Relaxed structures from a DFT study of interstitial Na at the Zn core of the 30° Shockley partial in ZnTe (F-43m)

They can include metastable forms and reference structures, such as a clean host or a free molecule. Learned potentials proposed many of the starting structures, and made any amorphous part.

The defect in the dipole's cell (NaTe288Zn288, charge -2, net moment 1 μB), relaxed in r2SCAN:
577
Lattice="23.1802 -21.2111 1.0321 21.8721 21.2111 -1.1864 0 0 17.2967" pbc="T T T"
Zn 29.398 11.062 -0.533
Te 29.392 13.689 -0.489
Te 16.93 6.581 -0.396
Te 24.46 6.611 -0.368
Zn 19.427 7.465 -0.361
Zn 26.945 7.51 -0.439
Te 19.414 10.119 -0.382
Te 26.913 10.15 -0.44
Zn 14.385 10.993 -0.45
Zn 21.911 11.011 -0.38
Te 14.414 13.656 -0.427
Zn 24.423 14.561 -0.381
Te 21.925 13.659 -0.345
Zn 16.926 14.53 -0.349
Te 24.464 17.205 -0.3
Zn 19.501 18.087 -0.24
Zn 14.733 0.341 -0.008
Zn 19.899 -3.102 0.097
Zn 27.429 -3.097 0.113
Te 17.425 -3.989 0.167
Te 32.601 -3.87 0.225
Zn 32.574 -6.547 0.347
Te 15.008 -7.523 0.358
Zn 12.474 -3.085 0.355
Zn 33.197 0.737 0.421
Zn 10.018 -6.634 0.593
Te 10.001 -4.027 0.646
Zn 35.159 -3.085 0.702
Te 40.17 -4.028 0.78
Zn 5.092 -3.089 0.816
Te 42.834 -0.467 0.935
Te 5.186 -0.441 0.936
Zn 40.364 0.436 1.006
Zn 2.741 0.458 1.041
Te 35.469 -0.473 1.186
Te 40.538 3.085 1.21
Zn 5.516 3.976 1.283
Zn 35.657 4.052 1.359
Te 35.674 6.68 1.421
Zn 8.108 7.475 1.48
Te 10.687 2.973 1.563
Te 33.17 3.246 1.551
Zn 30.66 7.579 1.601
Te 30.649 10.204 1.621
Zn 13.169 3.899 1.713
Te 13.151 6.573 1.666
Te 28.199 6.632 1.718
Te 15.651 10.113 1.721
Zn 25.661 11.032 1.73
Zn 28.156 14.582 1.686
Zn 28.266 3.987 1.751
Te 20.702 6.6 1.808
Zn 15.653 7.451 1.751
Zn 23.194 7.488 1.79
Te 23.168 10.135 1.778
Zn 18.154 10.994 1.778
Te 18.18 13.647 1.81
Te 25.663 13.674 1.769
Zn 20.681 14.542 1.824
Te 31.036 -0.397 1.919
Te 18.285 3.067 1.866
Te 25.795 3.084 1.87
Zn 20.77 3.95 1.882
Te 20.737 17.191 1.908
Zn 23.24 18.102 1.877
Zn 11.168 0.299 1.98
Zn 25.954 0.441 2.031
Te 23.488 -0.458 2.076
Zn 18.497 0.424 2.081
Zn 23.656 -3.102 2.245
Te 16.049 -0.476 2.16
Te 26.155 -18.103 2.295
Zn 21.167 -17.222 2.332
Te 21.171 -3.985 2.268
Te 28.742 -3.957 2.302
Zn 16.167 -3.112 2.333
Zn 31.241 -3.03 2.311
Te 21.246 -14.574 2.403
Te 28.755 -14.574 2.405
Zn 23.752 -13.685 2.38
Te 23.776 -11.033 2.398
Zn 18.777 -10.151 2.439
Zn 26.282 -10.151 2.412
Te 18.749 -7.512 2.412
Te 26.276 -7.496 2.37
Zn 21.237 -6.628 2.359
Zn 28.784 -6.616 2.414
Zn 16.292 -13.668 2.492
Te 31.304 -11.061 2.498
Te 16.287 -11.034 2.522
Te 33.824 -7.493 2.54
Zn 13.756 -6.654 2.535
Te 13.716 -4.036 2.485
Zn 33.809 -10.171 2.6
Zn 11.282 -10.154 2.686
Te 11.267 -7.532 2.729
Zn 36.348 -6.667 2.77
Te 36.404 -4.01 2.873
Zn 8.808 -3.102 2.851
Te 6.305 -3.999 2.953
Zn 38.933 -3.142 2.956
Te 8.86 -0.476 3.086
Zn 44.088 0.448 3.102
Zn 6.44 0.482 3.092
Te 1.494 -0.453 3.19
Te 39.164 -0.488 3.19
Zn 36.73 0.446 3.342
Te 6.776 3.111 3.449
Zn 39.333 3.992 3.393
Te 36.835 3.103 3.52
Na 33.271 0.89 3.625
Zn 9.365 3.923 3.638
Zn 34.431 7.557 3.6
Zn 31.922 4.117 3.73
Te 9.352 6.593 3.667
Te 31.923 6.728 3.753
Zn 11.873 7.446 3.809
Te 11.881 10.126 3.753
Zn 29.391 11.075 3.791
Te 29.389 13.699 3.836
Te 14.505 3.048 3.93
Te 29.504 3.111 3.932
Te 16.933 6.59 3.931
Zn 26.94 7.509 3.884
Te 19.414 10.123 3.944
Te 26.911 10.151 3.883
Zn 14.392 10.987 3.879
Zn 21.912 11.013 3.944
Te 14.424 13.646 3.9
Zn 24.423 14.563 3.943
Zn 29.685 0.464 4.037
Zn 16.994 3.935 4.01
Zn 24.53 3.969 4.021
Te 24.456 6.614 3.954
Zn 19.43 7.471 3.965
Te 21.925 13.661 3.979
Zn 16.934 14.523 3.978
Te 24.463 17.207 4.022
Te 22.052 3.076 4.057
Zn 19.513 18.082 4.087
Te 27.23 -0.453 4.204
Zn 22.229 0.433 4.221
Te 12.354 -0.501 4.308
Te 19.767 -0.461 4.255
Zn 14.786 0.42 4.309
Te 24.939 -3.977 4.423
Zn 19.904 -3.104 4.422
Zn 27.439 -3.099 4.435
Te 22.404 -18.112 4.483
Zn 24.92 -17.216 4.465
Te 24.999 -14.563 4.538
Te 22.502 -7.506 4.525
Zn 25 -6.627 4.52
Te 17.434 -3.998 4.495
Te 17.514 -14.575 4.644
Zn 20.01 -13.686 4.574
Zn 27.518 -13.69 4.57
Te 20.024 -11.039 4.596
Te 27.543 -11.029 4.58
Zn 22.521 -10.154 4.559
Te 30.066 -7.488 4.595
Zn 17.491 -6.634 4.578
Te 32.59 -3.883 4.556
Zn 12.456 -3.11 4.636
Zn 15.035 -10.161 4.697
Zn 30.061 -10.162 4.653
Te 15.012 -7.533 4.687
Zn 32.573 -6.567 4.673
Te 12.538 -11.026 4.831
Zn 10.022 -6.648 4.913
Te 10.003 -4.034 4.984
Zn 35.134 -3.103 5.031
Te 40.183 -4.036 5.106
Zn 5.093 -3.091 5.135
Te 5.192 -0.443 5.246
Te 42.869 -0.473 5.265
Zn 40.416 0.442 5.344
Zn 10.046 0.301 5.407
Zn 2.745 0.459 5.361
Te 35.333 -0.445 5.49
Te 40.555 3.09 5.538
Zn 5.53 3.972 5.623
Zn 35.658 4.06 5.711
Te 10.584 2.966 5.806
Te 35.669 6.684 5.751
Zn 8.116 7.457 5.838
Te 33.165 3.232 5.922
Zn 30.651 7.59 5.917
Te 30.647 10.212 5.937
Zn 13.134 3.818 6.046
Te 13.126 6.521 5.992
Te 28.195 6.634 6.041
Zn 28.146 14.579 6.015
Zn 28.256 3.989 6.105
Te 20.703 6.601 6.132
Zn 15.629 7.426 6.08
Zn 23.193 7.489 6.116
Te 15.643 10.095 6.051
Te 23.166 10.134 6.102
Zn 18.147 10.985 6.105
Zn 25.658 11.03 6.053
Te 18.177 13.641 6.141
Te 25.656 13.669 6.093
Te 18.29 3.067 6.194
Te 25.788 3.085 6.191
Zn 20.773 3.952 6.206
Zn 20.68 14.539 6.151
Te 20.739 17.189 6.239
Zn 23.244 18.101 6.205
Te 30.925 -0.437 6.287
Zn 25.961 0.443 6.348
Te 23.493 -0.457 6.394
Zn 18.497 0.423 6.396
Te 16.049 -0.47 6.475
Te 26.163 -18.103 6.62
Te 21.173 -3.984 6.594
Te 28.734 -3.965 6.631
Zn 16.153 -3.111 6.643
Zn 23.659 -3.101 6.57
Zn 21.18 -17.218 6.659
Te 21.25 -14.571 6.727
Te 28.76 -14.577 6.737
Zn 23.755 -13.683 6.703
Te 23.776 -11.031 6.721
Zn 26.282 -10.151 6.735
Te 18.751 -7.512 6.739
Te 26.273 -7.498 6.693
Zn 21.239 -6.628 6.684
Zn 28.78 -6.622 6.738
Zn 31.244 -3.074 6.665
Zn 16.294 -13.67 6.822
Te 31.305 -11.072 6.834
Te 16.287 -11.037 6.849
Zn 18.778 -10.151 6.765
Zn 13.752 -6.636 6.849
Te 13.7 -4.019 6.8
Zn 33.808 -10.174 6.927
Te 33.826 -7.497 6.866
Zn 33.229 0.718 6.865
Zn 11.281 -10.148 7.01
Te 11.267 -7.526 7.056
Zn 36.35 -6.673 7.086
Te 36.414 -4.015 7.179
Zn 8.769 -3.064 7.156
Te 6.288 -4.008 7.278
Zn 38.943 -3.141 7.272
Zn 6.481 0.393 7.414
Zn 44.096 0.446 7.443
Te 1.505 -0.454 7.519
Te 8.874 -0.509 7.545
Te 39.162 -0.486 7.48
Zn 36.727 0.442 7.631
Zn 39.337 3.992 7.719
Te 6.762 3.058 7.785
Te 36.85 3.094 7.837
Zn 34.423 7.565 7.931
Zn 9.352 3.792 7.983
Te 9.362 6.513 8.008
Zn 31.907 4.157 8.095
Te 31.909 6.759 8.066
Zn 11.862 7.433 8.128
Te 11.877 10.116 8.075
Zn 29.392 11.07 8.117
Zn 26.937 7.515 8.209
Te 26.91 10.154 8.206
Zn 14.386 10.989 8.202
Te 14.416 13.653 8.227
Te 29.39 13.695 8.159
Te 14.49 3.008 8.258
Te 29.504 3.095 8.258
Zn 16.969 3.921 8.327
Zn 24.521 3.969 8.346
Te 16.93 6.58 8.254
Te 24.454 6.614 8.277
Zn 19.427 7.464 8.288
Te 19.414 10.117 8.269
Zn 21.912 11.01 8.269
Te 21.926 13.658 8.306
Zn 16.927 14.529 8.303
Zn 24.424 14.56 8.269
Te 22.046 3.075 8.381
Te 24.465 17.204 8.351
Zn 19.502 18.085 8.412
Te 12.337 -0.556 8.505
Te 27.191 -0.458 8.534
Zn 22.22 0.431 8.537
Zn 29.647 0.432 8.453
Te 19.756 -0.46 8.577
Zn 14.733 0.341 8.641
Te 24.935 -3.982 8.749
Zn 19.897 -3.103 8.744
Te 22.407 -18.113 8.812
Zn 24.922 -17.216 8.788
Te 22.502 -7.508 8.85
Zn 25 -6.63 8.847
Te 17.423 -3.99 8.814
Zn 27.433 -3.099 8.768
Te 24.996 -14.563 8.862
Zn 20.013 -13.686 8.9
Zn 27.513 -13.685 8.892
Te 20.025 -11.04 8.921
Te 27.541 -11.024 8.904
Zn 22.522 -10.156 8.884
Te 30.065 -7.481 8.92
Zn 17.486 -6.627 8.902
Te 32.603 -3.891 8.885
Te 17.517 -14.576 8.97
Zn 15.034 -10.152 9.02
Zn 30.057 -10.149 8.973
Te 15.006 -7.523 9.005
Zn 32.576 -6.571 9.001
Zn 12.474 -3.084 9.004
Te 12.538 -11.019 9.154
Zn 10.018 -6.633 9.242
Te 10.001 -4.026 9.294
Zn 35.155 -3.117 9.337
Te 40.17 -4.028 9.436
Zn 5.093 -3.089 9.466
Zn 33.158 0.721 9.457
Te 42.834 -0.468 9.59
Te 5.189 -0.441 9.587
Zn 40.365 0.436 9.678
Zn 2.745 0.458 9.695
Te 35.455 -0.483 9.757
Te 40.547 3.086 9.869
Zn 5.516 3.976 9.932
Zn 35.655 4.058 10.014
Te 35.668 6.685 10.071
Zn 8.108 7.474 10.128
Te 10.687 2.973 10.212
Te 33.17 3.239 10.193
Te 13.151 6.573 10.316
Zn 30.654 7.587 10.253
Te 30.646 10.209 10.266
Zn 28.156 14.583 10.338
Zn 13.17 3.899 10.362
Zn 28.241 3.997 10.405
Te 28.191 6.639 10.362
Zn 15.653 7.452 10.402
Zn 23.193 7.488 10.442
Te 15.651 10.114 10.373
Te 23.168 10.134 10.428
Zn 18.154 10.994 10.428
Zn 25.661 11.032 10.38
Te 25.663 13.673 10.419
Te 18.285 3.066 10.515
Te 25.776 3.085 10.511
Zn 20.769 3.949 10.532
Te 20.702 6.599 10.458
Te 18.179 13.648 10.461
Zn 20.681 14.542 10.474
Zn 23.24 18.102 10.527
Te 31.031 -0.4 10.583
Zn 11.17 0.299 10.63
Te 20.736 17.191 10.56
Te 23.467 -0.462 10.716
Zn 18.496 0.423 10.73
Zn 25.926 0.441 10.672
Te 16.048 -0.477 10.809
Te 26.156 -18.103 10.946
Te 21.167 -3.987 10.915
Zn 23.651 -3.104 10.892
Zn 21.174 -17.221 10.986
Zn 23.754 -13.684 11.03
Te 23.778 -11.031 11.047
Te 26.277 -7.495 11.019
Zn 21.235 -6.63 11.007
Te 28.746 -3.952 10.954
Zn 16.166 -3.112 10.982
Zn 31.253 -3.038 10.977
Te 21.249 -14.572 11.054
Te 28.755 -14.574 11.054
Zn 16.29 -13.668 11.145
Te 31.303 -11.063 11.147
Zn 18.775 -10.152 11.088
Zn 26.284 -10.15 11.061
Te 18.747 -7.513 11.06
Zn 28.785 -6.612 11.067
Te 13.715 -4.036 11.133
Te 16.285 -11.034 11.17
Te 33.825 -7.499 11.193
Zn 13.755 -6.654 11.184
Zn 11.28 -10.154 11.336
Zn 33.81 -10.176 11.25
Te 11.267 -7.532 11.377
Zn 36.343 -6.657 11.418
Te 36.392 -3.998 11.523
Zn 8.809 -3.102 11.501
Te 6.306 -3.999 11.603
Zn 38.919 -3.124 11.602
Te 8.862 -0.477 11.736
Zn 6.443 0.482 11.743
Te 1.491 -0.454 11.841
Te 39.087 -0.467 11.82
Zn 44.084 0.447 11.758
Zn 36.618 0.474 12.003
Zn 39.315 3.99 12.043
Te 6.777 3.111 12.098
Te 36.821 3.117 12.169
Zn 9.367 3.923 12.287
Te 9.353 6.593 12.315
Zn 34.415 7.551 12.256
Zn 31.909 4.077 12.384
Te 31.915 6.707 12.38
Te 11.881 10.127 12.404
Zn 29.393 11.072 12.443
Zn 11.873 7.447 12.459
Zn 26.941 7.509 12.537
Te 26.912 10.151 12.533
Zn 14.389 10.996 12.527
Te 14.419 13.657 12.549
Te 29.39 13.697 12.486
Te 14.507 3.048 12.579
Te 29.478 3.117 12.567
Te 16.934 6.59 12.581
Te 24.456 6.612 12.604
Zn 19.431 7.47 12.615
Te 19.415 10.122 12.593
Zn 21.913 11.012 12.594
Te 21.926 13.66 12.629
Zn 16.929 14.533 12.624
Zn 24.424 14.562 12.592
Zn 29.663 0.483 12.683
Te 22.05 3.074 12.707
Zn 16.996 3.935 12.66
Zn 24.529 3.967 12.675
Te 24.463 17.205 12.671
Zn 19.502 18.086 12.733
Te 27.202 -0.45 12.824
Te 19.765 -0.462 12.905
Zn 22.227 0.431 12.872
Te 12.356 -0.501 12.958
Zn 14.788 0.42 12.96
Te 22.404 -18.113 13.137
Zn 24.92 -17.217 13.116
Te 17.433 -3.999 13.143
Te 24.933 -3.979 13.069
Zn 19.903 -3.105 13.07
Zn 27.429 -3.091 13.083
Te 24.998 -14.564 13.188
Zn 20.006 -13.687 13.223
Zn 27.517 -13.691 13.218
Te 20.022 -11.04 13.244
Te 27.542 -11.03 13.229
Zn 22.519 -10.155 13.207
Te 22.5 -7.508 13.173
Te 30.065 -7.491 13.245
Zn 17.489 -6.635 13.227
Zn 24.997 -6.628 13.168
Te 32.592 -3.888 13.206
Te 17.511 -14.575 13.294
Zn 15.031 -10.163 13.347
Zn 30.06 -10.162 13.301
Te 15.01 -7.535 13.335
Zn 32.571 -6.561 13.323
Zn 12.457 -3.111 13.285
Te 12.535 -11.03 13.479
Zn 10.023 -6.65 13.562
Te 10.004 -4.035 13.633
Zn 35.128 -3.038 13.682
Te 40.171 -4.025 13.75
Zn 5.093 -3.091 13.785
Te 42.835 -0.468 13.906
Te 5.192 -0.443 13.895
Zn 40.368 0.435 13.979
Zn 2.745 0.459 14.01
Te 35.256 -0.408 14.089
Zn 10.048 0.301 14.057
Te 40.54 3.085 14.187
Zn 5.531 3.972 14.272
Zn 35.613 4.049 14.363
Te 35.663 6.679 14.4
Te 10.585 2.967 14.455
Te 33.136 3.231 14.514
Zn 8.117 7.458 14.487
Te 13.126 6.522 14.641
Zn 30.665 7.573 14.558
Te 30.651 10.2 14.584
Zn 13.135 3.818 14.695
Te 28.2 6.632 14.69
Zn 15.628 7.429 14.728
Te 15.642 10.098 14.697
Zn 25.66 11.028 14.704
Te 25.657 13.667 14.742
Zn 28.148 14.576 14.665
Te 18.293 3.066 14.844
Te 25.79 3.081 14.842
Zn 28.259 3.986 14.756
Te 20.706 6.6 14.782
Zn 23.196 7.487 14.767
Te 23.168 10.133 14.752
Zn 18.146 10.988 14.752
Te 18.175 13.645 14.785
Zn 20.678 14.541 14.798
Te 30.835 -0.468 14.852
Zn 20.776 3.951 14.858
Te 20.735 17.192 14.883
Zn 23.241 18.102 14.851
Te 23.495 -0.457 15.044
Zn 18.501 0.422 15.049
Zn 25.968 0.436 14.992
Te 16.052 -0.47 15.125
Te 21.172 -3.985 15.242
Zn 23.657 -3.101 15.217
Te 26.164 -18.104 15.269
Zn 21.165 -17.222 15.307
Te 26.264 -7.506 15.341
Zn 21.237 -6.629 15.332
Te 28.714 -3.981 15.275
Zn 16.154 -3.111 15.292
Zn 31.214 -3.065 15.288
Te 21.245 -14.575 15.375
Te 28.76 -14.577 15.386
Zn 23.749 -13.687 15.352
Te 23.772 -11.036 15.369
Zn 18.775 -10.152 15.413
Zn 26.277 -10.158 15.383
Te 18.749 -7.513 15.388
Zn 28.77 -6.63 15.386
Te 13.701 -4.019 15.449
Zn 33.129 0.71 15.358
Zn 16.283 -13.672 15.471
Te 31.306 -11.071 15.482
Te 16.285 -11.038 15.497
Te 33.824 -7.491 15.515
Zn 13.752 -6.637 15.498
Zn 33.807 -10.167 15.576
Zn 11.281 -10.151 15.659
Te 11.267 -7.529 15.704
Zn 36.343 -6.649 15.735
Te 36.402 -3.993 15.828
Zn 8.769 -3.065 15.804
Te 6.289 -4.011 15.927
Zn 38.931 -3.128 15.92
Te 39.127 -0.478 16.129
Zn 6.482 0.394 16.062
Zn 44.083 0.445 16.078
Te 1.495 -0.453 16.162
Te 8.875 -0.51 16.194
Zn 36.643 0.385 16.241
Te 6.762 3.058 16.434
Zn 39.296 3.977 16.361
Te 36.818 3.064 16.478
Zn 9.352 3.793 16.631
Zn 34.422 7.563 16.577
Zn 31.942 4.139 16.68
Te 9.362 6.514 16.657
Te 31.914 6.75 16.719
Te 11.876 10.118 16.723
Zn 11.861 7.436 16.776
Te 14.491 3.008 16.906
Te 29.525 3.096 16.901
Zn 29.664 0.434 17.028
Te 22.054 3.074 17.033
Zn 16.969 3.921 16.975
Zn 24.532 3.964 16.998
Te 12.338 -0.556 17.154
Te 19.765 -0.459 17.229
Te 27.202 -0.456 17.187
Zn 22.232 0.43 17.192
Zn 24.917 -17.217 17.434
Te 24.932 -3.983 17.397
Te 22.401 -18.114 17.456
Te 24.995 -14.564 17.51
Zn 20.003 -13.692 17.547
Zn 27.511 -13.685 17.54
Zn 22.518 -10.158 17.532
Te 22.499 -7.511 17.498
Zn 24.997 -6.631 17.494
Te 17.509 -14.586 17.615
Te 20.021 -11.045 17.568
Te 27.541 -11.025 17.552
Zn 30.057 -10.147 17.621
Te 30.067 -7.479 17.566
Zn 17.487 -6.626 17.55
Zn 15.034 -10.151 17.668
Te 12.54 -11.02 17.803
